crystal, symmetry, system, method, result, experimental value
Mo₃V₆Ti, No. 11, -, r2SCAN, density 7.44 g/cc; decomposition energy ΔEd (compound minus competing phases) 29 meV per atom; atomization energy per atom 5.03 eV per atom; DOS at the Fermi level 1.03 per eV per atom, -
Zr₂Ge(312), No. 140, -, r2SCAN, work function 3.77 eV, -
RhHf₃O, No. 63, -, "r2SCAN, quasi-harmonic to first order", thermal expansion coefficient along the c axis at 300 K calculated with r2SCAN 1.1 10⁻⁶/K, -
Nb₂ZrC₂, No. 71, -, anisotropic Eliashberg theory in r2SCAN, "Tc (anisotropic Eliashberg, r2SCAN, any SOC correction included) 0.0 K", -
CdMg₂SeS₂, No. 36, -, r2SCAN, formation energy per atom -1.33 eV per atom, -
Ir₂TmP₂, No. 129, -, "phonons alone in r2SCAN, at 300 K", electron MFP at 300 K from r²SCAN 5.2 nm, -
HfSr₆O₈, No. 225, "gap: G0W0, wavelength: 193, thickness: 500", r2SCAN with independent particles and G0W0's gap, polarization anisotropy of the absorption onset 0.00 eV; linear absorption coefficient at a wavelength of 193 nm 18.86 per μm; theoretical maximum solar cell efficiency for a film 500 nm thick 0.0 %; IPA optical dielectric constant 3.13; Abbe number Vd 47.1, -
Ni5O8, R-3m, -, r2SCAN+U, compression modulus 131 GPa, -
Ni₃Zr₃Sb₄(310), No. 220, nonmagnetic calculation, r2SCAN, surface energy γ 1.40 J/m^2, -
NbTi₅C₅, No. 8, -, r2SCAN+rVV10, position of the highest-frequency line in the Nb-93 NQR spectrum 11.74 MHz, -
Cd₂HgSe₂S, No. 36, -, "AMSET without the carriers' screening of phonons (r2SCAN's bands fitted to HSE06's, with spin-orbit coupling)", "μh (AMSET, 600 K) 7 cm²/(V s); AMSET-calculated p-type power factor maximized over carrier concentration at 600 K 9.1 μW/(cm K²); S (AMSET, p = 10¹⁹ cm⁻³, T = 600 K) 416 μV/K; peak p-type ZT at 600 K with an assumed lattice thermal conductivity 0.31; AMSET hole mobility along the second-best axis at 600 K 7 cm²/(V s); hole POP scattering rate at 600 K (undoped crystal) 234.9 per ps", -
FeCu₂Na₃O₆, No. 12, -, r2SCAN+U, decomposition energy ΔEd (compound minus competing phases) 31 meV per atom, -
β-Ag₂Te, -, -, r2SCAN+rVV10, formation energy per atom -0.08 eV per atom, formation enthalpy = -36 kJ/mol (298.15 K)
ordered GaSb₀.₅As₀.₅(110), No. 122, -, r2SCAN, surface energy γ 0.62 J/m^2, -
CaGeTe2, P4/mmm, -, r2SCAN, density 5.12 g/cc; atomization energy per atom 3.53 eV per atom, -
InHg₂CuS₄, No. 31, -, r2SCAN, formation energy per atom -0.43 eV per atom, -